Simulation summary

## LiGaSTe in Cc
HSE06 results
calculated energy gap: 3.0 eV

## trigonal Pd9MgZn2 in P-3m1
PET-MAD-S 1.6 (machine-learned potential) results
arithmetic mean of the Voigt and Reuss shear moduli: 39.38 GPa
Hill Young's modulus E_H: 108.0 GPa
highest phonon frequency at q = 0 for the cell used in the calculation: 265.5 cm^-1
mixing enthalpy with respect to Pm-3m Pd3Zn and Pm-3m Pd3Mg: 5.348 meV/atom
polycrystalline Poisson's ratio ν (Hill average): 0.371
longitudinal wave velocity of the polycrystalline aggregate: 4.281 km/s